Calculated properties

Task: estimate the r2SCAN+rVV10 result for Au2NaCs3P2 (space group Pm).
Answer: Au–P nearest-neighbor distance 2.38 angstrom, Na–P nearest-neighbor distance 3.06 angstrom, Cs–P nearest-neighbor distance 3.45 angstrom and Cs–Na nearest-neighbor distance 3.61 angstrom

Q: What does r2SCAN give for AuPd6Sb2 (space group C2/m)?
A: The D(E_F) is 0.42 per eV per atom.

Task: estimate the r2SCAN result for InScBi2O6 (space group R3).
Answer: pressure derivative of the band gap -20.7 meV/GPa, theoretical band gap volume deformation potential 1.70 eV, theoretical a_V (lowest direct gap) 1.58 eV and bulk modulus B 82.2 GPa

Task: estimate the r2SCAN result for ordered Hf0.5Ti0.5Mn (space group P4/mmm).
Answer: Drude plasma frequency 5.57 eV, root-mean-square Fermi velocity 4.17 ×10⁵ m/s, ρ·λ 7.34 ×10⁻¹⁶ Ω m², ω_p,min 5.48 eV, Drude plasma energy (maximum over directions) 5.62 eV and resistivity–mean free path product along the best axis 6.91 ×10⁻¹⁶ Ω m²

Task: estimate the r2SCAN result for PtTi3N (space group I4/mcm).
Answer: unscreened intraband plasma energy 2.54 eV, unscreened plasma energy (minimum over polarisation directions) 1.84 eV, first (lowest) plasmon energy 11.78 eV, solar absorptivity of the opaque material 46 %, visible light transmittance of a 10 nm film 27 % and width of the photon-energy range with hyperbolic dispersion 0.00 eV

Task: estimate the r2SCAN+rVV10 result for BiTeSe (space group C2/m).
Answer: E(VB) − E(VB−1) 0.35 eV

Task: estimate the r2SCAN result for SnPd12Sb3 (space group P4/mmm).
Answer: volume-normalised absorption cross-section of a small spherical particle in water over 400–700 nm 14 μm²/μm³ and volume-normalised absorption cross-section of a small spherical particle in water over 700–1350 nm 3.5 μm²/μm³

Task: estimate the HSE06 result for barium zinc fluoride (space group Pnma).
Answer: theoretical smallest direct band-gap energy E_g,dir 7.11 eV and theoretical E_g^SOC 7.01 eV

Q: What does r2SCAN+rVV10 give for Mg2Ca3Sb4 (space group C2/m)?
A: The solar absorptivity of the opaque material is 66 %, the visible light transmittance of a 10 nm film is 41 %, the width of the photon-energy range with hyperbolic dispersion is 0.07 eV and the mean ε2 over 800–2500 nm (interband only, no Drude term) is 1.8.

Task: estimate the r2SCAN result for Cu6RhNi (space group Amm2).
Answer: per-atom electron population of the occupied Ni(3d) states 8.9, occupied Ni 3d band centre relative to E_F -1.49 eV, per-atom electron population of the occupied Rh(4d) states 8.6, occupied Rh 4d band centre relative to E_F -2.54 eV, per-atom electron population of the occupied Cu(3d) states 9.8 and occupied Cu 3d band centre relative to E_F -2.85 eV

Task: estimate the r2SCAN result for Sn4AlAg3Ca2 (space group P-4m2).
Answer: interband imaginary permittivity ε″ at 0.5 eV 23, interband imaginary permittivity ε″ at 0.75 eV 16, interband imaginary permittivity ε″ at 1 eV 16, interband imaginary permittivity ε″ at 1.25 eV 12, interband imaginary permittivity ε″ at 1.5 eV 19 and interband imaginary permittivity ε″ at 2 eV 18

Q: What does r2SCAN+rVV10 give for SbS2 (space group P2_1)?
A: The Pugh ratio (K/G) is 1.17, the v_l is 3.13 km/s, the transverse sound velocity is 1.98 km/s, the mean sound velocity v_m is 2.18 km/s, the T_D is 225 K and the minimum lattice thermal conductivity κ_min is 0.47 W m-1 K-1.

Task: estimate the r2SCAN+rVV10 result for Pd2La2Se (space group R-3m).
Answer: D(E_F) 0.12 per eV per atom

Q: What does r2SCAN give for Ga2Rh3La (space group P6/mmm)?
A: The interband imaginary permittivity ε″ at 0.5 eV is 28, the interband imaginary permittivity ε″ at 0.75 eV is 39, the interband imaginary permittivity ε″ at 1 eV is 44, the interband imaginary permittivity ε″ at 1.25 eV is 30, the interband imaginary permittivity ε″ at 1.5 eV is 18 and the interband imaginary permittivity ε″ at 2 eV is 17.

Task: estimate the r2SCAN result for SrPdGe (space group P21/c).
Answer: average QTAIM charge of Sr 1.39 e, average QTAIM charge of Pd -0.90 e and average QTAIM charge of Ge -0.49 e

Task: estimate the r2SCAN result for alpha-molybdenum monoboride.
Answer: EFG V_zz (Mo) 0.90 ×10²¹ V/m², η of the EFG at Mo 0.81, Mo quadrupolar coupling magnitude 0.478 MHz, highest Mo NQR frequency 0.130 MHz, EFG V_zz (B) -0.27 ×10²¹ V/m² and η of the EFG at B 0.16